First-principles data

When SrY2H8 (P4/mmm) is calculated with DFT-PBEsol, the frequency of the lowest Γ-point optical mode (negative values denote imaginary frequencies) is -1004 cm⁻¹. We ran PET-OMat-S (machine-learned potential) on Nb2AgO6 (P-1) and found that its frequency of the lowest Γ-point optical mode (negative values denote imaginary frequencies) is 91.81 cm⁻¹. We ran MACE-MPA-0 (machine-learned potential) on V2Fe3Pt3 (Pmmm) and found that its frequency of the lowest Γ-point optical mode (negative values denote imaginary frequencies) is 78.08 cm⁻¹. We ran MACE-MPA-0 (machine-learned potential) on CaIrFeP2 (I-4m2) and found that its frequency of the lowest Γ-point optical mode (negative values denote imaginary frequencies) is 134.2 cm⁻¹. When B2NP (Pmn21) is calculated with DFT-PBEsol, the frequency of the lowest Γ-point optical mode (negative values denote imaginary frequencies) is 205.6 cm⁻¹. When H4MnBi3NS6 (R3) is calculated with PET-OMat-S (machine-learned potential), the frequency of the lowest Γ-point optical mode (negative values denote imaginary frequencies) is 31.50 cm⁻¹. When Ti8Ru3Ag (P4/mmm) is calculated with PET-OMat-S (machine-learned potential), the frequency of the lowest Γ-point optical mode (negative values denote imaginary frequencies) is 52.22 cm⁻¹. When Ni4InGa5 (Cm) is calculated with PET-OMat-S (machine-learned potential), the frequency of the lowest Γ-point optical mode (negative values denote imaginary frequencies) is 75.37 cm⁻¹. We ran DFT-PBEsol on Ni12AlP3 (P4/mmm) and found that its frequency of the lowest Γ-point optical mode (negative values denote imaginary frequencies) is 76.67 cm⁻¹. When Sr2Ag2PSb (P-6m2) is calculated with HSE12, the frequency of the lowest Γ-point optical mode (negative values denote imaginary frequencies) is 46.36 cm⁻¹. We ran PET-OMAD-S (machine-learned potential) on Nb3Mo3PbGe (R3) and found that its frequency of the lowest Γ-point optical mode (negative values denote imaginary frequencies) is 101.8 cm⁻¹. We ran SevenNet-l3i5 (machine-learned potential) on In4AlAs4Sb (Imm2) and found that its frequency of the lowest Γ-point optical mode (negative values denote imaginary frequencies) is 34.71 cm⁻¹. We ran DFT-r2SCAN on Au6CdSb (Pmm2) and found that its frequency of the lowest Γ-point optical mode (negative values denote imaginary frequencies) is 31.84 cm⁻¹. When TlCuSe (P63/mmc) is calculated with PET-MAD-S 1.6 (machine-learned potential), the frequency of the lowest Γ-point optical mode (negative values denote imaginary frequencies) is 29.88 cm⁻¹. We ran HSE06+D3(BJ) on CS14 (R-3m) and found that its frequency of the lowest Γ-point optical mode (negative values denote imaginary frequencies) is 34.84 cm⁻¹. We ran SevenNet-0 (machine-learned potential) on RuCo7 (Pmmm) and found that its frequency of the lowest Γ-point optical mode (negative values denote imaginary frequencies) is 75.82 cm⁻¹. We ran DFT-PBEsol on Mg3Al2P4 (C2/c) and found that its frequency of the lowest Γ-point optical mode (negative values denote imaginary frequencies) is 94.73 cm⁻¹, its average high-frequency dielectric constant is 9.430 and its mean long-wavelength refractive index is 3.071. When RuNi3Cu2 (P3m1) is calculated with PET-OMat-S (machine-learned potential), the frequency of the lowest Γ-point optical mode (negative values denote imaginary frequencies) is 63.94 cm⁻¹. When Cu5Zn4Tl (P4/mmm) is calculated with PET-OMAD-S (machine-learned potential), the frequency of the lowest Γ-point optical mode (negative values denote imaginary frequencies) is 38.82 cm⁻¹. When NaIrS2 (P-3m1) is calculated with DFT-PBEsol, the frequency of the lowest Γ-point optical mode (negative values denote imaginary frequencies) is 113.9 cm⁻¹. When Zr6PdBi2 (P-62m) is calculated with SevenNet-0 (machine-learned potential), the frequency of the lowest Γ-point optical mode (negative values denote imaginary frequencies) is 43.24 cm⁻¹. When a two-dimensional structure of ScSbSe3 is calculated with PET-OMAD-S (machine-learned potential), the frequency of the lowest Γ-point optical mode (negative values denote imaginary frequencies) is 55.01 cm⁻¹. When LaPtCuIn2 (P4/nmm) is calculated with PET-OMat-S (machine-learned potential), the frequency of the lowest Γ-point optical mode (negative values denote imaginary frequencies) is -40.57 cm⁻¹. When C16H12N2O8PtS4 (P-1) (at 6 GPa) is calculated with r2SCAN+D3(BJ), the frequency of the lowest Γ-point optical mode (negative values denote imaginary frequencies) is 76.62 cm⁻¹.